With SevenNet-l3i5 (machine-learned potential), we obtain for NiRh2Co (I-4m2) a bulk modulus B of 259 GPa.
With PET-OMAD-S (machine-learned potential), we obtain for SnBaNa2Cl6 (R3) a bulk modulus B of 21 GPa.
Calculations on TlRb2CsCl4 (P2/m) with PET-OMat-S (machine-learned potential) yield a bulk modulus B of 14 GPa.
With DFT (PBEsol), we obtain for CuAg2Sr (R3m) a bulk modulus B of 50 GPa.
Calculations on LaLuO3 (P-6m2) with SOGGA yield a bulk modulus B of 111 GPa.
Calculations on TeSe5 (C2) with DFT (LDA) yield a bulk modulus B of 40 GPa.
With EAM (force field), we obtain for Au2Ag3 (C2/m) a bulk modulus B of 129 GPa.
With HISS, we obtain for SnTiCa2O6 (Fm-3m) a bulk modulus B of 199 GPa.
Calculations on Hg6SeSTe4 (C2) with DFT (PBEsol) yield a bulk modulus B of 25 GPa.
Calculations on LuAc3O6 (Cm) with DFT (PBEsol) yield a bulk modulus B of 89 GPa.
With PET-MAD-S 1.6 (machine-learned potential), we obtain for Al3In2PAs4 (I-4m2) a bulk modulus B of 65 GPa.
Calculations on B6AsP3Sb2 (P1) with PET-OMat-S (machine-learned potential) yield a bulk modulus B of 128 GPa.
Calculations on PbMn4Nb (F-43m) with DFT (PBEsol) yield a bulk modulus B of 200 GPa.
With hybrid DFT (HSE06), we obtain for InAuMg (F-43m) a bulk modulus B of 69 GPa.
Calculations on AlHfSe (P4/nmm) with MACE-MPA-0 (machine-learned potential) yield a bulk modulus B of 91 GPa.
Calculations on GeNb2SiSb2 (P-4m2) with DFT (PBEsol) yield a bulk modulus B of 142 GPa.
With PET-OMat-S (machine-learned potential), we obtain for HfPt2 (I4/mmm) a bulk modulus B of 190 GPa.
With rVV10, we obtain for Pt4Se3S5 (Pm) a bulk modulus B of 49 GPa.
With DFT (PBEsol), we obtain for Zn5Cu3 (P4/mmm) a bulk modulus B of 124 GPa.
Calculations on Cs2FrI2Br (Cm) with DFT (PBEsol) yield a bulk modulus B of 10 GPa.
With SevenNet-l3i5 (machine-learned potential), we obtain for Al3Ni2Ru (P-3m1) a bulk modulus B of 180 GPa.
With SevenNet-l3i5+D3(BJ) (machine-learned potential), we obtain for Be4SO3 (P-43m) a bulk modulus B of 152 GPa.
With HISS, we obtain for GaAgMg2Te4 (I-42m) a bulk modulus B of 42 GPa.
With DFT (PBEsol), we obtain for In2GeS (R-3m) a bulk modulus B of 62 GPa.
With PET-OMAD-S (machine-learned potential), we obtain for Pt3Rh (Pmmm) a bulk modulus B of 272 GPa.
With SevenNet-l3i5 (machine-learned potential), we obtain for Ir3Ti2Mg (P4/mmm) a bulk modulus B of 186 GPa.
Calculations on ZnCuLa2N (P4/mmm) with hybrid DFT (HSE06) yield a bulk modulus B of 80 GPa.
Calculations on Hf4SbC2As (P-6m2) with DFT (PBEsol) yield a bulk modulus B of 166 GPa.
With MACE-MPA-0 (machine-learned potential), we obtain for Na2SrPbCl6 (R3) a bulk modulus B of 20 GPa.
Calculations on GaKH (R-3m) with MACE-MPA-0 (machine-learned potential) yield a bulk modulus B of 20 GPa.
Calculations on AgInTe2 (R3m) with vdW-DF-cx yield a bulk modulus B of 43 GPa. When AgInTe2 (chalcopyrite, I-42d) is measured, the bulk modulus is 29.6 GPa.
Calculations on NaSnH (P21/m) with PET-MAD-S 1.6 (machine-learned potential) yield a bulk modulus B of 21 GPa.